Simulation summary

crystal  space group  system  method  result
AuZn₃  P6̄m2  -  GGA-PBEsol  ρ_calc 10.87 g cm⁻³; mean nearest-neighbour distance 2.649 angstrom; cell parameter a 2.878 angstrom; c lattice constant 8.370 angstrom; average distance from the Zn site to its 12 nearest neighbors 2.767 angstrom
ZrTaSe₄  -  2D slab  PW91  density of electronic states g(E) within roughly 0.2 eV on either side of the Fermi level 0.380 states/eV per atom
LaLuAl₂O₆  P3̄m1  at 9 GPa  r²SCAN  volume per atom 11.8 Å3/atom
CoMn  P3̄m1  -  GGA-PBEsol  theoretical VBM–CBM gap 0.00 eV